Calculated properties

Compound	Method	Formation energy per atom [eV/atom]
ilmenite-type AsLiO3	r²SCAN	-1.78